DFT results

We ran ωB97M-V//ωB97X-D3(BJ) on gaseous MoO2H2 (name: dihydridodioxomolybdenum) and found that its O 2p AO contribution to the ionized MO (vertical ionization) is 98 % and its hole-orbital RMS radius (vertical ionisation) is 1.6 Å.

We ran transition-state theory on ωB97M-V//r2SCAN+rVV10 on the reaction O-H* + AlMe3 → O-AlMe2* + CH4 (AlMe3 = trimethylaluminium) at a full inhibitor layer of bis(dimethylamino)dimethylsilane (bound by SiMe2(NMe2)2 + H* → SiC4H12N* + C2H7N; 2.1 per nm²), less one molecule per cell, on amorphous SiO₂ with 4.1 OH per 100 Å² of surface (1.45 nm² cell, gas at 10 Pa) (remark: not checked against measurements; one patch of a glass that a learned potential made; the reference layer relaxed to a lower form; the slab has a lower form; with estimated vibrations) and found that its Arrhenius Ea of the reaction from the adsorbed state at 250 °C is 0.86 eV, its log10(k/s⁻¹) from the adsorbed state at 250 °C is 4.8, its lg(k_rev/s⁻¹), T = 250 °C is -5.3, its Arrhenius desorption energy E_des of the gaseous product, T = 250 °C is 0.09 eV, its 250 °C desorption rate constant of the gaseous product, as log10(k/s⁻¹) is 12.0 and its log10 of the fraction of impinging molecules that react at 250 °C is -2.1.

We ran r2SCAN ΔSCF on r2SCAN+rVV10 geometries on a Cl atom (bonded to 3 Mo of the surface) of reacted SiHCl3 (split into Cl2HSi (on O) and Cl (on Mo)) on Mo(110)-(2×1)-O (θ = 1/2, 3-fold hollow sites) (coverage 0.89 per nm²) (remark: its lab check passed, but had no case like this; other products may be lower) and found that its Cl 2p3/2 BE (vs. EF, one-point calibration to experiment) is 199.09 eV.

When the reaction O-H* + Hf(MeCp)2Me(OMe) → O-Hf(MeCp)2Me* + MeOH (Hf(MeCp)2Me(OMe) = methoxo(methyl)bis(methylcyclopentadienyl)hafnium) at a full inhibitor layer of bis(dimethylamino)dimethylsilane (bound by SiMe2(NMe2)2 + H* → SiC4H12N* + C2H7N; 1.7 per nm²), less one molecule per cell, on amorphous HfO₂ with 6.7 OH per 100 Å² of surface (1.19 nm² cell) is calculated with r2SCAN+rVV10 (remark: not checked against measurements; one patch of a glass that a learned potential made), the energy of the transition state with respect to the separated reactants is -0.36 eV, the activation barrier from the adsorbed state is 1.04 eV, the shift of the transition-state energy by the inhibitor, inhibited less uninhibited surface, each at its best site is 0.35 eV and the ΔEr for non-interacting reactants going to non-interacting products is -0.20 eV.

We ran rev-vdW-DF2 on solid Mg2(dmamp)2(acac)2 (molecular crystal, space group P-1, 1 formula unit per primitive cell) (remark: this method missed its lab check on differences between like compounds; melting and decomposition are ignored; this method overstates metal-organics' vapor pressures, on average over tenfold; this functional's sublimation energies depend on the pseudopotentials) and found that its log10 of the vapor pressure in Pa at 25 °C is -5.6, its log10 of the vapor pressure in Pa at 100 °C is -0.5, its log10 of the vapor pressure in Pa at 150 °C is 1.9, its log10 of the vapor pressure in Pa at 200 °C is 3.8 and its T_sub(P_vap = 1 Torr) is 429 K.

We ran r2SCAN-D4//ωB97X-D3(BJ) on the ionizing electron–CrO₂Cl(NH₂) collision producing CrO₂Cl + NH₂⁺ + 2e in the gas phase (remark: not checked against measurements; the double hybrid and the other functionals disagree) and found that its minimum energy thermochemically required for the reaction at 0 K is 14.24 eV.

We ran r2SCAN meta-GGA on a B atom occupying a Si lattice site neighboring a F atom occupying a C lattice site in 4H-SiC (P6₃mc, No. 186) (4H polytype, charge +2, on the Si site with 4 C at 1.88 to 1.89 Å and the C site with 4 Si at 1.88 to 1.90 Å, atom: F with 3 Si at 1.93 to 2.33 Å, part of the defect) and found that its F Bader charge q (ground state) is -0.93 e.

We ran r2SCAN+rVV10 on one strontium atom on a free-standing graphene sheet with a double-vacancy defect (where it lands, in a periodic sheet of 70 atoms) and found that its work function Φ from the vacuum level on the atom's side is 2.73 eV.